{"formula": "F7Na2Tc", "sg": "No. 15", "xc": "r2SCAN meta-GGA", "antiferromagnetic ordering temperature [K]": 3.4, "molecular-field ordering temperature [K]": 5.2, "TCW [K]": -5.4, "magnon bandwidth W [meV]": 1.4, "largest spin-wave velocity [km s⁻¹]": 0.72, "lowest spin-wave speed c_min [km s⁻¹]": 0.36}
{"formula": "Na2InCrO4", "sg": "P2/m", "xc": "r2SCAN+U", "antiferromagnetic ordering temperature [K]": 17, "molecular-field ordering temperature [K]": 43, "TCW [K]": 23, "magnon bandwidth W [meV]": 14, "largest spin-wave velocity [km s⁻¹]": 1.4, "lowest spin-wave speed c_min [km s⁻¹]": 0.16}
{"formula": "potassium hexaiodotechnetate", "sg": "No. 14", "xc": "r2SCAN+rVV10", "antiferromagnetic ordering temperature [K]": 12, "molecular-field ordering temperature [K]": 22, "TCW [K]": -53, "magnon bandwidth W [meV]": 6.5, "largest spin-wave velocity [km s⁻¹]": 5.5, "lowest spin-wave speed c_min [km s⁻¹]": 1.2}
{"formula": "AgBrCl3Rb2", "sg": "No. 38", "xc": "r2SCAN+rVV10", "antiferromagnetic ordering temperature [K]": 68, "molecular-field ordering temperature [K]": 112, "TCW [K]": -112, "magnon bandwidth W [meV]": 59, "largest spin-wave velocity [km s⁻¹]": 47, "lowest spin-wave speed c_min [km s⁻¹]": 7.9}